{"compound": "TbAl2", "space_group": "Fd-3m", "method": "BEEF-vdW", "DOS near E_F (about ±0.4 eV) [states/eV per atom]": 1.852, "spin polarization near the Fermi level [%]": -71.60, "maximum local spin moment [μB]": 5.753}
{"compound": "Ni2ZrSb", "space_group": "#194", "system": "nickel-site aluminum (Al_Ni), 1-in-16 replacement", "method": "GGA-PBEsol", "DOS near E_F (about ±0.4 eV) [states/eV per atom]": 0.506}
{"compound": "Co4RuNb", "space_group": "#216", "system": "cobalt-site copper (Cu_Co), 1-in-16 replacement", "method": "r2SCAN+rVV10", "DOS near E_F (about ±0.4 eV) [states/eV per atom]": 0.941, "spin polarization near the Fermi level [%]": -48.51, "total spin magnetic moment of the cell [μB]": 28.52, "maximum local spin moment [μB]": 1.886}
{"compound": "AlCu2Pt4Ru", "space_group": "#123", "system": "neutral aluminum-on-copper antisite (Al_Cu) (next to 8 Pt and 4 Ru), 32-atom supercell", "method": "HSE06", "DOS near E_F (about ±0.4 eV) [states/eV per atom]": 0.492}
{"compound": "MnScGe", "space_group": "#157", "method": "HSE06", "DOS near E_F (about ±0.4 eV) [states/eV per atom]": 0.357, "spin polarization near the Fermi level [%]": -57.75, "maximum local spin moment [μB]": 4.116}
{"compound": "CrTa2NbC4", "space_group": "R3m", "method": "OFR2", "DOS near E_F (about ±0.4 eV) [states/eV per atom]": 0.356, "spin polarization near the Fermi level [%]": 5.87, "maximum local spin moment [μB]": 2.197}
{"compound": "NbFeGe2", "space_group": "#129", "system": "niobium-site titanium (Ti_Nb), 1-in-8 replacement", "method": "r2SCAN+rVV10", "DOS near E_F (about ±0.4 eV) [states/eV per atom]": 0.363, "spin polarization near the Fermi level [%]": -29.58, "total spin magnetic moment of the cell [μB]": 23.26, "maximum local spin moment [μB]": 2.882}
{"compound": "Pt3Mo8W", "space_group": "#10", "system": "neutral vacant platinum site (Va_Pt) (next to 12 Mo), 24-atom supercell", "method": "optB88-vdW", "DOS near E_F (about ±0.4 eV) [states/eV per atom]": 0.919}